Crystal & Space group & Theory & Remark & Bulk modulus K [GPa] & expt. \\
\hline
orthorhombic YNbO₄ & Cmmm & LAK & - & 180 & - \\
double perovskite Ba₂YNbO₆ & - & PET-OMat-S (machine-learned potential) & - & 133 & - \\
ZrMoN2 & P-6 & SevenNet-l3i5 (machine-learned potential) & - & 261 & - \\
monoclinic W₃Ag & P2/m & PET-MAD-S 1.6 (machine-learned potential) & - & 228 & - \\
tetragonal Fe₅Co₄Pt & P4/mmm & EAM (force field) & doubtful: it relaxed to a cell whose proportions differ from the given one's by over 8% & 204 & - \\
monoclinic NbMo₃As₄ & Pm & PET-MAD-S 1.6 (machine-learned potential) & - & 146 & - \\
cubic Co & Fm-3m & PBE & - & 224 & bulk modulus = 187 GPa (fcc) \\
LaNdCrO4 & I4mm & SevenNet-0 (machine-learned potential) & - & 137 & - \\